Simulation summary

Q: What does r²SCAN give for Sc5CuSe6S2 (#160) (-0.5% biaxial strain in the (0001) plane)?
A: The energy relative to the unstrained cell is 0.435 meV/atom and the mean in-plane stress, positive in tension is -0.532 GPa.

Task: estimate the CHGNet 0.3.0 (machine-learned potential) result for Na2AuCoO4 (#6) (+1% biaxial strain in the (100) plane).
Answer: energy relative to the unstrained cell 0.508 meV/atom and mean in-plane stress, positive in tension 0.554 GPa

Q: What does PET-OMat-S (machine-learned potential) give for Sc4FeAl3 (P4/mmm) (+2.4% biaxial strain in the (001) plane)?
A: The energy relative to the unstrained cell is 5.391 meV/atom and the mean in-plane stress, positive in tension is 1.779 GPa.

Task: estimate the PET-OMAD-S+D3(BJ) (machine-learned potential) result for Lu3ScSb4 (Pm-3m) (+1.5% uniaxial strain along [111]).
Answer: energy relative to the unstrained cell -0.198 meV/atom and uniaxial stress, positive in tension -0.142 GPa

Task: estimate the MACE-MPA-0 (machine-learned potential) result for Ni2MnSb (#221) (-3.6% biaxial strain in the (001) plane, other dimensions held).
Answer: energy relative to the unstrained cell 34.76 meV/atom and mean in-plane stress, positive in tension -11.61 GPa

Q: What does EAM (force field) give for FePt6Ni (#123) (+4.5% biaxial strain in the (001) plane)?
A: The energy relative to the unstrained cell is 35.91 meV/atom and the mean in-plane stress, positive in tension is 8.054 GPa.

Task: estimate the PBEsol result for LiMoPO (#51) (-2.4% biaxial strain in the (100) plane).
Answer: energy relative to the unstrained cell 10.15 meV/atom and mean in-plane stress, positive in tension -4.888 GPa

Q: What does PET-OMat-S+D3(BJ) (machine-learned potential) give for ordered In0.75Ga0.25S (#8) (+2% biaxial strain in the (100) plane, other dimensions held)?
A: The energy relative to the unstrained cell is 6.450 meV/atom and the mean in-plane stress, positive in tension is 1.952 GPa.

Task: estimate the SevenNet-0 (machine-learned potential) result for HfZr2PtAu2Al3 (Amm2) (-4.5% biaxial strain in the (001) plane, other dimensions held).
Answer: energy relative to the unstrained cell 77.21 meV/atom and mean in-plane stress, positive in tension -16.64 GPa

Q: What does r²SCAN give for PbCd2STe2 (Imm2) (+0.5% biaxial strain in the (001) plane)?
A: The energy relative to the unstrained cell is 0.123 meV/atom and the mean in-plane stress, positive in tension is 0.137 GPa.

Task: estimate the r²SCAN result for Ag3Cu5 (#10) (-1.5% biaxial strain in the (001) plane).
Answer: energy relative to the unstrained cell 1.810 meV/atom and mean in-plane stress, positive in tension -1.253 GPa

Q: What does PBEsol give for Cu3PSe4 (Pmn21) (+2% uniaxial strain along [100])?
A: The energy relative to the unstrained cell is 1.835 meV/atom and the uniaxial stress, positive in tension is 1.498 GPa.

Q: What does MACE-MPA-0 (machine-learned potential) give for LuAlB2O6 (#148) (+2.4% biaxial strain in the (0001) plane)?
A: The energy relative to the unstrained cell is 14.53 meV/atom and the mean in-plane stress, positive in tension is 9.838 GPa.

Q: What does r²SCAN+D3(BJ) give for TiRuSi (Pnma) (-2% uniaxial strain along [010])?
A: The energy relative to the unstrained cell is 2.396 meV/atom and the uniaxial stress, positive in tension is -2.781 GPa.

Task: estimate the EAM (force field) result for Ag4Al3 (#107) (+2.4% biaxial strain in the (001) plane, other dimensions held).
Answer: energy relative to the unstrained cell 11.01 meV/atom and mean in-plane stress, positive in tension 3.985 GPa

Task: estimate the MACE-MPA-0 (machine-learned potential) result for MoRu6Co (#35) (-1.6% uniaxial strain along [010]).
Answer: energy relative to the unstrained cell 5.590 meV/atom and uniaxial stress, positive in tension -8.140 GPa

Task: estimate the MACE-MPA-0 (machine-learned potential) result for Nb7Ru (#229) (+1.5% uniaxial strain along [001]).
Answer: energy relative to the unstrained cell 3.156 meV/atom and uniaxial stress, positive in tension 3.841 GPa

Q: What does r²SCAN+D3(BJ) give for C7H8N4S (#4) (-1% biaxial strain in the (001) plane)?
A: The energy relative to the unstrained cell is 0.167 meV/atom and the mean in-plane stress, positive in tension is -0.280 GPa.

Task: estimate the HSE06 result for SiC2N4 (Pn-3m) (+3.6% biaxial strain in the (111) plane) (remark: doubtful: two programs disagree under PBEsol).
Answer: energy relative to the unstrained cell 5.334 meV/atom

Q: What does PET-OMAD-S (machine-learned potential) give for β-TeO3 (-0.8% uniaxial strain along [0001])?
A: The energy relative to the unstrained cell is 0.350 meV/atom and the uniaxial stress, positive in tension is -1.147 GPa.

Task: estimate the MEAM (force field) result for Co3Cu (#187) (+1.6% biaxial strain in the (0001) plane, other dimensions held).
Answer: energy relative to the unstrained cell 7.722 meV/atom and mean in-plane stress, positive in tension 6.569 GPa

Q: What does r²SCAN give for SnGe4Se3Te2 (I4mm) (-2% biaxial strain in the (110) plane)?
A: The energy relative to the unstrained cell is 8.833 meV/atom and the mean in-plane stress, positive in tension is -2.776 GPa.

Q: What does r²SCAN give for In5GaSb5As (#156) (-0.75% biaxial strain in the (0001) plane)?
A: The energy relative to the unstrained cell is 1.191 meV/atom and the mean in-plane stress, positive in tension is -0.762 GPa.

Task: estimate the MEAM (force field) result for VPd3 (Fmmm) (+2% biaxial strain in the (001) plane).
Answer: energy relative to the unstrained cell 4.457 meV/atom and mean in-plane stress, positive in tension 2.689 GPa